Computed values

The (0001) surface of Sc3InS6 [R3] was studied in r²SCAN, where its surface energy equals 0.3 J/m².

Within r²SCAN+rVV10, the AuGaTeS (110) surface [Cc] (remark: may be polar) is found to have a surface energy of 0.6 J/m².